Simulation summary

According to r2SCAN+rVV10, MeOH adsorbed on α-cristobalite SiO2(101) with 4.9 Si-CH3 per nm² (coverage 0.61 per nm², intact) has a net atoms-in-molecules (Bader) charge on the adsorbate of -0.01 e and an adsorption-induced vacuum level shift of 0.04 eV.